Calculated properties

Compound  Space group  Theory  Bandgap difference (lowest direct − fundamental, DD-r2SCANH) [eV]
Ba2 O8 Sn3  C2/m, #12  DD-r2SCANH with spin-orbit coupling  0.54
F1 Mo1 Na1 O3  P21/m, #11  DD-r2SCANH with spin-orbit coupling  0.08
Cu3 S2 Se2 Ta1  F-43m, #216  DD-r2SCANH with spin-orbit coupling  0.22
Be1 Li1 O4 V1  I-4, #82  DD-r2SCANH  0.07
Al1 In1 Sb2  I-42d, #122  DD-r2SCANH with spin-orbit coupling  0.00
Mo2 S7  P3m1, #156  DD-r2SCANH with spin-orbit coupling  0.53
F8 Ga3  C2/m, #12  DD-r2SCANH with spin-orbit coupling  0.17
Lu4 N17 Na2 P1 Si8  Cm, #8  DD-r2SCANH with spin-orbit coupling  0.73
SrHfO3  Pnma  DD-r2SCANH with spin-orbit coupling  0.00
O7 Pb1 Ti3  P21/m, #11  DD-r2SCANH with spin-orbit coupling  0.36
baddeleyite-type titanium dioxide  P21/c, #14  DD-r2SCANH  0.08
As1 Co2 Ga1 Ta2  I-42d, #122  DD-r2SCANH with spin-orbit coupling  0.00
In4Sb2S9  P-3c1  DD-r2SCANH with spin-orbit coupling  0.08
Na2HfO3  C2/m  DD-r2SCANH with spin-orbit coupling  0.00
spinel zirconium(IV) nitride  -  DD-r2SCANH with spin-orbit coupling  0.18
As4 Cd1 Mg1 Sn2  I-4, #82  DD-r2SCANH with spin-orbit coupling  0.00
Cd6Te5S  P31m  DD-r2SCANH with spin-orbit coupling  0.00
O4 Ti1 Tl4  I-4, #82  DD-r2SCANH with spin-orbit coupling  0.06
Al4 C4 Si1  Pmmn, #59  DD-r2SCANH  0.08
As1 Cu1 Na2  Cmcm, #63  DD-r2SCANH with spin-orbit coupling  0.13
Cd1 Mg3 S4  P-43m, #215  DD-r2SCANH with spin-orbit coupling  0.00
Sn3BN3  P63/m  DD-r2SCANH with spin-orbit coupling  0.14
Ag2 Ga1 La1 S4  I222, #23  DD-r2SCANH with spin-orbit coupling  0.22
Ba2CaMoO6  I4/m  DD-r2SCANH with spin-orbit coupling  0.02
Mo1 N4 Sc2  Pnma, #62  DD-r2SCANH with spin-orbit coupling  0.00
Ba2TaAs3  Pnma  DD-r2SCANH with spin-orbit coupling  0.25
chalcopyrite LiGaTe2  I-42d  DD-r2SCANH with spin-orbit coupling  0.19
trigonal lithium sodium sulfate  -  DD-r2SCANH  0.00
Tl2Ga2Se3S  Aea2  DD-r2SCANH with spin-orbit coupling  0.03
Mg5 S1 Se3 Te1  P3m1, #156  DD-r2SCANH with spin-orbit coupling  1.01
KY2InSe4  P2/m  DD-r2SCANH with spin-orbit coupling  0.32
Zr2As2O9  Cmcm  DD-r2SCANH with spin-orbit coupling  0.07